Calculated properties

r2SCAN+rVV10 gives non-crystalline Al₀.₆₇Li₀.₂Ti₀.₁₃O₁.₃₆₅ (remark: a learned potential made the glass) a harmonic heat capacity at 500 K of 1.05 J/(g K) and a harmonic heat capacity at 600 K of 1.10 J/(g K). r2SCAN+rVV10 gives non-crystalline Hf₀.₉₅La₀.₀₅O₁.₉₇₅ (remark: a learned potential made the glass) a Cahill-Pohl minimum thermal conductivity at 300 K of 0.88 W/m·K, a Cahill-Pohl minimum thermal conductivity at high temperature of 0.97 W/m·K, a longitudinal sound velocity of 4.57 km s⁻¹ and a shear wave speed of 2.41 km s⁻¹. r2SCAN+rVV10 gives non-crystalline Ge₀.₂₃Si₀.₀₆Se₀.₇₁ (remark: a learned potential made the glass; this method failed its lab check; its conductivities tend to be low) a k_AF (T = 100 K) of 0.121 W/m·K, a k_AF (T = 150 K) of 0.130 W/m·K, a k_AF (T = 200 K) of 0.134 W/m·K, a k_AF (T = 250 K) of 0.136 W/m·K, a k_AF (T = 400 K) of 0.138 W/m·K and a k_AF (T = 500 K) of 0.139 W/m·K. r2SCAN+rVV10 predicts that non-crystalline ZrAlOxNy (Zr:Al = 61:39, O:N = 56:44) (remark: a learned potential made the glass) has a harmonic heat capacity at 100 K of 0.176 J/(g K), a harmonic heat capacity at 150 K of 0.285 J/(g K), a harmonic heat capacity at 200 K of 0.376 J/(g K), a harmonic heat capacity at 250 K of 0.446 J/(g K), a harmonic heat capacity at 300 K of 0.499 J/(g K) and a harmonic heat capacity at 400 K of 0.568 J/(g K). r2SCAN+rVV10 predicts that non-crystalline Al₀.₆₂Hf₀.₃₈O₁.₆₉ (remark: a learned potential made the glass) has a mass density ρ_m of 6.06 g/cm3. r2SCAN+rVV10 predicts that non-crystalline Zn₀.₆₂W₀.₂Ga₀.₁₈O₁.₄₉ (remark: a learned potential made the glass) has an ε_∞ of 3.79 and a relative permittivity ε_r (static) of 12.4. r2SCAN+rVV10 gives non-crystalline Sb₀.₅₉Se₀.₄₁ (remark: a learned potential made the glass; this method failed its lab check; its conductivities tend to be low) a k_AF (T = 100 K) of 0.148 W/m·K, a k_AF (T = 150 K) of 0.155 W/m·K, a k_AF (T = 200 K) of 0.158 W/m·K, a k_AF (T = 250 K) of 0.159 W/m·K, a k_AF (T = 400 K) of 0.161 W/m·K and a k_AF (T = 500 K) of 0.161 W/m·K. r2SCAN predicts that non-crystalline SiSrTaOxNy (Si:Sr:Ta = 47:41:12, O:N = 82:18) (remark: a learned potential made the glass) has an energy of formation (E_form) of -2.772 eV per atom.